Computed values

PET-OMat-S (machine-learned potential) run on La2NiCu (Amm2), +6.75% shear strain between [100] and [001] finished: E_strained − E_unstrained = 5.905 meV/atom, stress in shear = 1.188 GPa
DFT-HSE06 run on TaRu2In (Fm-3m), +2.25% shear strain between [110] and [001] finished: E_strained − E_unstrained = 3.636 meV/atom, stress in shear = 3.283 GPa
PET-OMAD-S (machine-learned potential) run on SnGe4S3Te2 (R3m), +2.4% biaxial strain in the (0001) plane finished: E_strained − E_unstrained = 6.053 meV/atom, mean in-plane normal stress in the tension-positive convention = 1.673 GPa
SevenNet-0 (machine-learned potential) run on W6Cu7 (R-3m), +1% uniaxial strain along [1-100] finished: E_strained − E_unstrained = 0.066 meV/atom, σ (uniaxial, tension positive) = 0.981 GPa